Calculated properties

[r2SCAN] Cu2SiSeS3 (P1): density of states within about 0.2 eV of the Fermi level = 0.831 states/eV per atom
[LDA] O1 Sn1 (Pmn2_1), (001) in-plane biaxial strain of +2%, no out-of-plane cell relaxation (remark: doubtful: it relaxed to a cell whose proportions differ from the given one's by over 8%; without LO-TO splitting): highest zone-center phonon = 482 cm⁻¹
[optB88-vdW] As1 In4 N2 P1 (I-4), ε_biax = -1.5% in the (001) plane: energy relative to the unstrained cell = 2.948 meV/atom, mean in-plane stress, positive in tension = -1.456 GPa
[SevenNet-0 (machine-learned potential)] S4 Sb1 Sc4 (I4/m) (remark: without LO-TO splitting): highest zone-center phonon = 247 cm⁻¹
[r2SCAN] GaAlAs2 (R-3m): lowest optical phonon at the zone centre (negative if imaginary) = 79.66 cm⁻¹
[r2SCAN] C1 Hf1 Zr1 (Pmn2_1): volume = 16.8 Å³ per atom
[WC+SOC] Br3 K2 Rb1 (P-3m1): calculated smallest direct gap = 4.067 eV
[optB88-vdW] Br2 H1 La1 (R3m), with the lattice vectors of LaHCl2 (remark: without LO-TO splitting): highest zone-center phonon = 1088 cm⁻¹
[LDA] ordered Sn0.8Ge0.2 (I4/m) (remark: doubtful: a reported test of magnetic order or of stability may not show what is said of it): density of states within about 0.4 eV of the Fermi level = 0.568 states/eV per atom
[PBEsol] Cu3 Ni2 Sr1 (P6/mmm): lowest optical phonon at the zone centre (negative if imaginary) = 98.15 cm⁻¹
[PBEsol] Cu1 In1 N2 Ti4 (P-6m2): calculated band gap = 0.00 eV
[HISS+SOC] Mg4 Na1 Sb3 (P4/mmm), at p = 2 GPa (remark: without LO-TO splitting): highest zone-center phonon = 295 cm⁻¹
[PET-MAD-S 1.6 (machine-learned potential)] CsNa5Bi2 (P3m1) (remark: without LO-TO splitting): highest zone-center phonon = 200 cm⁻¹
[HSEsol] ScCu2NiB (P4/mmm): density of states within about 0.2 eV of the Fermi level = 0.325 states/eV per atom
[PET-OMat-S+D3(BJ) (machine-learned potential)] Cs1 Sb1 Sr1 (P4/nmm): elastic constant C44 = 5.04 GPa, Poisson's ratio (Hill average) = 0.294, longitudinal speed of sound in a polycrystal = 2.553 km/s, transverse speed of sound in a polycrystal = 1.379 km/s, elastic Debye temperature = 127.4 K
[HSE06] B2 RhAl (Pm-3m), -1% uniaxial strain along [110]: density of states within about 0.2 eV of the Fermi level = 0.172 states/eV per atom, mean Fermi velocity = 7.988 10⁵ m/s, energy relative to the unstrained cell = 1.204 meV/atom, uniaxial stress, positive in tension = -3.079 GPa